First-principles data

Compound & Symmetry & Case & Theory & Remark & Isotropic hyperfine parameter a(⁶⁹Ga) [MHz] & ⁶⁹Ga anisotropic hyperfine parameter b (A∥ = a + 2b) [MHz] \\
\hline
wurtzite GaN & P63mc & vacancy of Ga, charge -2, spin 1/2, about Cs symmetry, nucleus: Ga with 4 N at 1.94 to 1.96 Å, 4.74 Å from the atom with the most spin, mean of 2 alike & PBEsol on HSE06 geometries & the isotropic part lacks core polarization & 4.21 & 1.88 \\